Simulation summary

crystal & space group & theory & real part of the relative permittivity at 633 nm & imaginary dielectric function ε$_2$(633 nm) \\
\hline
Au$_2$Ga$_2$Sn & P6$_3$/mmc, #194 & r²SCAN & -20 & 36 \\
Nb$_2$V$_2$W$_3$ & C2/m, #12 & r²SCAN & -2.7 & 25 \\
Nb5Pt4Cu & P4/mmm & r²SCAN & -8.0 & 30 \\
CsRbAu$_2$Hg$_2$ & P$\bar{3}$m1, #164 & r²SCAN & 7.2 & 2.2 \\
Sr2MgPt4In3 & P-4m2 & r²SCAN & -10 & 12 \\
ZnRu5Hf2B2 & P4/mbm & r²SCAN & 7.8 & 16 \\
ScCo2Al & Fm-3m & r²SCAN & 4.4 & 20 \\
Zr$_2$ZnIn$_5$ & Pbam, #55 & r²SCAN & 9.1 & 23 \\
Sc$_2$PdCuIn$_4$ & Amm2, #38 & r²SCAN & -0.72 & 20 \\
Cu$_4$Au$_5$Ga$_2$ & C2/m, #12 & r²SCAN & -14 & 11 \\
BaPd$_2$Au$_3$ & P6/mmm, #191 & r²SCAN & -4.0 & 14 \\
Pt$_6$InSb & P4/mmm, #123 & r²SCAN & 12 & 38 \\